Computed values

| formula | system | theory | remark | log10[uptake rate on W(110) / uptake rate on SiO₂] at 150 °C | log10[uptake rate on W(110) / uptake rate on SiO₂] at 250 °C | log10[uptake rate on W(110) / uptake rate on SiO₂] at 350 °C |
|---|---|---|---|---|---|---|
| bare W(110) vs. a-SiO₂ (4.1 OH/nm²) | initial uptake of tetrakis(ethylmethylamido)hafnium after the inhibitor aniline (100 Pa; a layer with a one-molecule gap in each cell wherever it stays), under 10 Pa of precursor | transition-state theory on r2SCAN+rVV10 (no better than guessing on published processes) | this method missed its lab check on sticking probabilities; first steps on ideal surfaces, not a film's selectivity; one patch of a glass that a learned potential made; the slab has a lower form; this approach missed its lab check on selectivity; uptake on SiO2 may be too high; uptake on W(110) may be too high | 0.0 | 0.0 | 0.0 |